Computed values

tetragonal KNbO<sub>3</sub>, lattice: 4.022 by r²SCAN → lowest polar frequency in r2SCAN -247 cm⁻¹, negative if imaginary, depth of the deepest polar well in r2SCAN 80.9 meV per formula unit, polarisation at the well's bottom in r2SCAN 62.2 μC/cm², polar mode's effective charge in r2SCAN 12.05 e